Calculated properties

We ran r²SCAN on Y2IrGe2 (No. 127) (remark: elastically unstable) and found that its single-crystal elastic constant C11 is 83.8 GPa, its single-crystal elastic constant C12 is 211 GPa, its single-crystal elastic constant C13 is 74.2 GPa, its single-crystal elastic constant C33 is 207 GPa, its single-crystal elastic constant C44 is 75.5 GPa and its single-crystal elastic constant C66 is 93.1 GPa. We ran r²SCAN on Fe3Ga4 (No. 12) and found that its single-crystal elastic constant C11 is 199 GPa, its single-crystal elastic constant C12 is 93.4 GPa, its single-crystal elastic constant C13 is 94.8 GPa, its single-crystal elastic constant C22 is 198 GPa, its single-crystal elastic constant C23 is 82.6 GPa and its single-crystal elastic constant C33 is 185 GPa. When PtAu3 (No. 12) is calculated with r²SCAN, the single-crystal elastic constant C44 is 40.3 GPa, the single-crystal elastic constant C55 is 32.4 GPa, the single-crystal elastic constant C66 is 26.2 GPa, the single-crystal elastic constant C15 is 6.8 GPa, the single-crystal elastic constant C25 is 8.1 GPa and the single-crystal elastic constant C35 is -14.4 GPa. When Ca5Al2Si3O14 (No. 15) is calculated with r²SCAN, the single-crystal elastic constant C11 is 320 GPa, the single-crystal elastic constant C12 is 120 GPa, the single-crystal elastic constant C13 is 72.7 GPa, the single-crystal elastic constant C22 is 322 GPa, the single-crystal elastic constant C23 is 68.8 GPa and the single-crystal elastic constant C33 is 386 GPa. When Ba2Fe2Ti4O13 (No. 12) is calculated with r²SCAN+U, the single-crystal elastic constant C46 is 9.9 GPa. When NaUVO6 (P21/c) is calculated with r²SCAN, the single-crystal elastic constant C44 is 42.6 GPa, the single-crystal elastic constant C55 is 14.0 GPa, the single-crystal elastic constant C66 is 15.7 GPa, the single-crystal elastic constant C15 is -16.2 GPa, the single-crystal elastic constant C25 is -12.0 GPa and the single-crystal elastic constant C35 is -23.0 GPa. We ran r²SCAN on CrNi3P4 (No. 6) and found that its single-crystal elastic constant C11 is 299 GPa, its single-crystal elastic constant C12 is 88.9 GPa, its single-crystal elastic constant C13 is 114 GPa, its single-crystal elastic constant C22 is 194 GPa, its single-crystal elastic constant C23 is 69.9 GPa and its single-crystal elastic constant C33 is 239 GPa. We ran r²SCAN on AuPO4 (No. 15) and found that its single-crystal elastic constant C11 is 94.6 GPa, its single-crystal elastic constant C12 is 25.7 GPa, its single-crystal elastic constant C13 is 34.3 GPa, its single-crystal elastic constant C22 is 28.1 GPa, its single-crystal elastic constant C23 is 23.3 GPa and its single-crystal elastic constant C33 is 80.4 GPa. We ran r²SCAN on thortveitite-type Ca2As2O7 (C2/m) and found that its single-crystal elastic constant C44 is 54.8 GPa, its single-crystal elastic constant C55 is 54.3 GPa, its single-crystal elastic constant C66 is 37.0 GPa, its single-crystal elastic constant C15 is -14.0 GPa, its single-crystal elastic constant C25 is 25.1 GPa and its single-crystal elastic constant C35 is 9.2 GPa. We ran r²SCAN+U on Cs3FeO3 (No. 14) and found that its single-crystal elastic constant C11 is 41.4 GPa, its single-crystal elastic constant C12 is 17.5 GPa, its single-crystal elastic constant C13 is 23.8 GPa, its single-crystal elastic constant C22 is 48.6 GPa, its single-crystal elastic constant C23 is 20.4 GPa and its single-crystal elastic constant C33 is 46.4 GPa. When NdYbSe3 (Cmcm) is calculated with r²SCAN+rVV10, the single-crystal elastic constant C44 is 22.2 GPa, the single-crystal elastic constant C55 is 27.9 GPa and the single-crystal elastic constant C66 is 30.1 GPa. We ran r²SCAN on ZrMoSi (No. 62) and found that its single-crystal elastic constant C44 is 126 GPa, its single-crystal elastic constant C55 is 107 GPa and its single-crystal elastic constant C66 is 139 GPa. When CaRhCu4 (No. 216) is calculated with r²SCAN, the single-crystal elastic constant C11 is 181 GPa, the single-crystal elastic constant C12 is 94.3 GPa and the single-crystal elastic constant C44 is 53.4 GPa. When Zr2Pt2Zn3 (No. 12) is calculated with r²SCAN, the single-crystal elastic constant C11 is 214 GPa, the single-crystal elastic constant C12 is 126 GPa, the single-crystal elastic constant C13 is 101 GPa, the single-crystal elastic constant C22 is 240 GPa, the single-crystal elastic constant C23 is 114 GPa and the single-crystal elastic constant C33 is 205 GPa. We ran r²SCAN+U on CuCo(PO4)2 (No. 11) and found that its single-crystal elastic constant C11 is 69.2 GPa, its single-crystal elastic constant C12 is 3.1 GPa, its single-crystal elastic constant C13 is 22.5 GPa, its single-crystal elastic constant C22 is 294 GPa, its single-crystal elastic constant C23 is 14.0 GPa and its single-crystal elastic constant C33 is 118 GPa. We ran r²SCAN on Ba3NiC4 (No. 12) and found that its single-crystal elastic constant C46 is 10.6 GPa. We ran r²SCAN on Sc6P5S (No. 12) and found that its single-crystal elastic constant C44 is 85.1 GPa, its single-crystal elastic constant C55 is 84.8 GPa, its single-crystal elastic constant C66 is 73.0 GPa, its single-crystal elastic constant C15 is -16.6 GPa, its single-crystal elastic constant C25 is 16.8 GPa and its single-crystal elastic constant C35 is 0.0 GPa. We ran r²SCAN+rVV10 on Pb2P2Se6 (No. 14) and found that its single-crystal elastic constant C46 is -2.2 GPa. When CuVO3F (No. 2) is calculated with r²SCAN, the single-crystal elastic constant C24 is 9.0 GPa, the single-crystal elastic constant C25 is 4.2 GPa, the single-crystal elastic constant C26 is -56.1 GPa, the single-crystal elastic constant C34 is 45.3 GPa, the single-crystal elastic constant C35 is 20.6 GPa and the single-crystal elastic constant C36 is -24.1 GPa. We ran r²SCAN on Sr2MnTe2F2 (No. 115) and found that its single-crystal elastic constant C11 is 92.2 GPa, its single-crystal elastic constant C12 is 22.3 GPa, its single-crystal elastic constant C13 is 35.1 GPa, its single-crystal elastic constant C33 is 61.4 GPa, its single-crystal elastic constant C44 is 27.9 GPa and its single-crystal elastic constant C66 is 20.1 GPa. We ran r²SCAN+U+rVV10 on Ni(UO2)2(AsO4)2·12H2O (No. 2) and found that its single-crystal elastic constant C44 is 9.5 GPa, its single-crystal elastic constant C55 is 9.0 GPa, its single-crystal elastic constant C66 is 11.0 GPa, its single-crystal elastic constant C14 is -2.9 GPa, its single-crystal elastic constant C15 is -2.7 GPa and its single-crystal elastic constant C16 is 5.1 GPa. We ran r²SCAN on La2CoGa (No. 11) and found that its single-crystal elastic constant C44 is 14.0 GPa, its single-crystal elastic constant C55 is 18.8 GPa, its single-crystal elastic constant C66 is 3.9 GPa, its single-crystal elastic constant C15 is 11.2 GPa, its single-crystal elastic constant C25 is 1.7 GPa and its single-crystal elastic constant C35 is -2.0 GPa. We ran r²SCAN on Lu7YO12 (No. 24) and found that its single-crystal elastic constant C11 is 244 GPa, its single-crystal elastic constant C12 is 120 GPa, its single-crystal elastic constant C13 is 120 GPa, its single-crystal elastic constant C22 is 244 GPa, its single-crystal elastic constant C23 is 120 GPa and its single-crystal elastic constant C33 is 245 GPa. We ran r²SCAN on ScZrAu2 (No. 6) and found that its single-crystal elastic constant C46 is 1.8 GPa.